compound, symmetry, system, theory, result, observed
rhombohedral Bi2Se3, R-3m, temperature: 300, HSE06+D3, lattice thermal conductivity along c at 300 K by the Boltzmann equation in HSE06 1.34 W/(m K), "thermal conductivity = 2.4 W/(m K) (tetradymite, 300 K)"
In2AlN3, "Cmc2_1, No. 36", temperature: 300, hybrid DFT (HSE06), lattice thermal conductivity along c at 300 K by the Boltzmann equation in HSE06 56.32 W/(m K), -
BaAuO2, "C2/m, No. 12", temperature: 300, hybrid DFT (HSE06), lattice thermal conductivity along c at 300 K by the Boltzmann equation in HSE06 2.86 W/(m K), -
defect chalcopyrite CdGa2Te4, I-4, temperature: 300, hybrid DFT (HSE06), lattice thermal conductivity along c at 300 K by the Boltzmann equation in HSE06 4.11 W/(m K), -
chalcopyrite silver indium ditelluride, -, temperature: 300, hybrid DFT (HSE06), lattice thermal conductivity along c at 300 K by the Boltzmann equation in HSE06 2.39 W/(m K), thermal conductivity = 0.015 W/(cm K) (chalcopyrite)
BiP5, "P2_1, No. 4", temperature: 300, hybrid DFT (HSE06), lattice thermal conductivity along c at 300 K by the Boltzmann equation in HSE06 2.90 W/(m K); rise in the lattice thermal conductivity in HSE06 at 300 K with one isotope of each element 0 %, -
Al2CS, P-3m1, temperature: 300, HSE06+D3, lattice thermal conductivity along c at 300 K by the Boltzmann equation in HSE06 6.10 W/(m K), -
Mg2Ga2S5, "P-3m1, No. 164", temperature: 300, HSE06+D3, lattice thermal conductivity along c at 300 K by the Boltzmann equation in HSE06 2.18 W/(m K), -
α-mercury(I) molybdate, -, temperature: 300, HSE06+D3, lattice thermal conductivity along c at 300 K by the Boltzmann equation in HSE06 2.14 W/(m K), -
2H-LiNbS2, -, temperature: 300, hybrid DFT (HSE06), lattice thermal conductivity along c at 300 K by the Boltzmann equation in HSE06 2.59 W/(m K), -
Cu2B2SeS3, C2, temperature: 300, hybrid DFT (HSE06), lattice thermal conductivity along c at 300 K by the Boltzmann equation in HSE06 8.65 W/(m K), -
Ho2Be2SiO7, "P-42_1m, No. 113", temperature: 300, hybrid DFT (HSE06), lattice thermal conductivity along c at 300 K by the Boltzmann equation in HSE06 8.44 W/(m K), -
Ga2AlN3, "Cmc2_1, No. 36", temperature: 300, hybrid DFT (HSE06), lattice thermal conductivity along c at 300 K by the Boltzmann equation in HSE06 125.81 W/(m K); rise in the lattice thermal conductivity in HSE06 at 300 K with one isotope of each element 6.0 %, -
ilmenite-type ZnTiO3, R-3, temperature: 300, hybrid DFT (HSE06), lattice thermal conductivity along c at 300 K by the Boltzmann equation in HSE06 4.76 W/(m K), -
GaTiO3, P-3, temperature: 300, hybrid DFT (HSE06), lattice thermal conductivity along c at 300 K by the Boltzmann equation in HSE06 11.21 W/(m K), -
CoNbO4, C2/m, temperature: 300, hybrid DFT (HSE06), lattice thermal conductivity along c at 300 K by the Boltzmann equation in HSE06 25.21 W/(m K), -
CdZnSn2As4, "I-4, No. 82", temperature: 300, HSE06+D3, lattice thermal conductivity along c at 300 K by the Boltzmann equation in HSE06 11.15 W/(m K), -
Nd2MgNiO6, "R-3, No. 148", temperature: 300, hybrid DFT (HSE06), lattice thermal conductivity along c at 300 K by the Boltzmann equation in HSE06 2.57 W/(m K), -
Hf2TiO6, "Pbcn, No. 60", temperature: 300, hybrid DFT (HSE06), lattice thermal conductivity along c at 300 K by the Boltzmann equation in HSE06 5.06 W/(m K), -
MgZnSeS, "P3m1, No. 156", temperature: 300, hybrid DFT (HSE06), lattice thermal conductivity along c at 300 K by the Boltzmann equation in HSE06 12.87 W/(m K), -
stannite CZGeSe, "I-42m, No. 121", temperature: 300, hybrid DFT (HSE06), lattice thermal conductivity along c at 300 K by the Boltzmann equation in HSE06 5.35 W/(m K), Cu2ZnGeSe4 (phase not stated): thermal conductivity = 3.21 W/(m K) (300 K)
BeZnSi2As4, "I-4, No. 82", temperature: 300, hybrid DFT (HSE06), lattice thermal conductivity along c at 300 K by the Boltzmann equation in HSE06 37.32 W/(m K), -
Ca2NdNbO6, "Pc, No. 7", temperature: 300, hybrid DFT (HSE06), lattice thermal conductivity along c at 300 K by the Boltzmann equation in HSE06 1.61 W/(m K), -
monticellite (calcium magnesium orthosilicate), "Pnma, No. 62", temperature: 300, hybrid DFT (HSE06), lattice thermal conductivity along c at 300 K by the Boltzmann equation in HSE06 6.71 W/(m K), "thermal conductivity = 3.18 W/(m K) (monticellite, 298 K)"